Computed values

Compound, Space group, Functional, Result
ZrCoNiSn, F-43m, r²SCAN, distance between the nearest cobalt and tin atoms 2.72 Å; distance between the nearest zirconium and cobalt atoms 2.72 Å; distance between the nearest zirconium and nickel atoms 2.72 Å
C10H9CuN2O8, P-1, r2SCAN+rVV10, distance between the nearest copper and oxygen atoms 1.85 Å
Ba3Ni7Al2, R-3m, r²SCAN, closest Ni–Ni contact distance 2.36 Å; distance between the nearest nickel and aluminum atoms 2.40 Å; distance between the nearest barium and nickel atoms 3.14 Å; closest Ba–Ba contact distance 3.36 Å
RbPbNpCl6, P-31c, r2SCAN+rVV10, distance between the nearest neptunium and chlorine atoms 2.75 Å; distance between the nearest lead and chlorine atoms 2.89 Å; distance between the nearest rubidium and chlorine atoms 3.25 Å
Rb2HgCdBr6, C2/m, r2SCAN+rVV10, distance between the nearest mercury and bromine atoms 2.62 Å; distance between the nearest cadmium and bromine atoms 2.70 Å; distance between the nearest rubidium and bromine atoms 3.47 Å
Tm2Zn17, P63/mmc, r²SCAN, closest Zn–Zn contact distance 2.50 Å; distance between the nearest thulium and zinc atoms 3.01 Å
Sc4TaCo5, P4/mmm, r²SCAN, distance between the nearest tantalum and cobalt atoms 2.61 Å; distance between the nearest scandium and cobalt atoms 2.68 Å
Ba2Pt4Zn3Ga, P-4m2, r²SCAN, distance between the nearest platinum and gallium atoms 2.57 Å; distance between the nearest platinum and zinc atoms 2.57 Å; distance between the nearest barium and zinc atoms 3.37 Å
La12Co5Ge, Immm, r²SCAN, distance between the nearest lanthanum and cobalt atoms 2.52 Å; distance between the nearest lanthanum and germanium atoms 3.45 Å
PmCuMgSe3, P2_1/m, r²SCAN, distance between the nearest copper and selenium atoms 2.46 Å; distance between the nearest magnesium and selenium atoms 2.66 Å; distance between the nearest promethium and selenium atoms 2.95 Å
BaSrYSbO6, P222, r²SCAN, distance between the nearest antimony and oxygen atoms 1.98 Å; distance between the nearest yttrium and oxygen atoms 2.20 Å; distance between the nearest strontium and oxygen atoms 2.62 Å; distance between the nearest barium and oxygen atoms 2.75 Å
C10H15ClCuN2O2S, P-1, r2SCAN+rVV10, distance between the nearest copper and chlorine atoms 2.24 Å
NaTlCdTe2, C2/m, r2SCAN+rVV10, distance between the nearest cadmium and tellurium atoms 2.87 Å; distance between the nearest sodium and tellurium atoms 3.05 Å; distance between the nearest thallium and tellurium atoms 3.33 Å
W3Mo, I4/mmm, r²SCAN, distance between the nearest tungsten and molybdenum atoms 2.74 Å; closest W–W contact distance 2.74 Å
Fr4CuSb2Cl12, C2/m, r2SCAN+rVV10, distance between the nearest copper and chlorine atoms 2.33 Å; distance between the nearest antimony and chlorine atoms 2.47 Å; distance between the nearest francium and chlorine atoms 3.61 Å
Y3Rh2IrSn3, P-62m, r²SCAN, distance between the nearest iridium and tin atoms 2.76 Å; distance between the nearest rhodium and tin atoms 2.79 Å; distance between the nearest yttrium and iridium atoms 3.00 Å